Simulation summary

Task: estimate the r2SCAN result for a neutral C interstitial in Ir3Cu (space group C2/m) (36-atom cell).
Answer: largest host-atom relaxation distance 0.112 Å

Task: estimate the r2SCAN result for a neutral N interstitial in PtAu (space group P4/nmm) (36-atom cell).
Answer: largest host-atom relaxation distance 0.274 Å

Task: estimate the r2SCAN result for the neutral Y self-interstitial in Y$_5$Rh$_2$Pt (space group Fmmm) (32-atom host supercell).
Answer: largest host-atom relaxation distance 2.539 Å

Task: estimate the HSE06 result for neutral interstitial O in ordered Mg$_{0.5}$Cd$_{0.5}$S$_{0.5}$Se$_{0.5}$ (space group Cm) (36-atom host supercell).
Answer: largest host-atom relaxation distance 0.748 Å

Q: What does r2SCAN+D3(BJ) give for the neutral Se self-interstitial in SbSe (space group C2/m) (36-atom host supercell) (remark: doubtful: the result may have an error that comes from the set-up or the analysis)?
A: The largest host-atom relaxation distance is 1.975 Å.

Q: What does r2SCAN give for neutral interstitial C in LaPdGa$_5$ (space group P4/mmm) (28-atom host supercell)?
A: The largest host-atom relaxation distance is 0.834 Å.

Q: What does PBEsol give for neutral interstitial O in FeIr$_2$ (space group P2$_1$/m) (24-atom host supercell)?
A: The largest host-atom relaxation distance is 0.248 Å.

Q: What does r2SCAN give for neutral interstitial N in SrRh$_2$Ga$_2$ (space group I4/mmm) (25-atom host supercell)?
A: The largest host-atom relaxation distance is 0.439 Å.